{"compound": "CaGeO2(O2)", "space_group": "Pmma", "method": "r2SCAN", "net spin moment [Bohr magnetons per atom]": 0.00}
{"compound": "BaSrYTaO6", "space_group": "P4_2/n, No. 86", "method": "DD-RSH-CAM with spin-orbit coupling", "calculated E_gap [eV]": 6.48}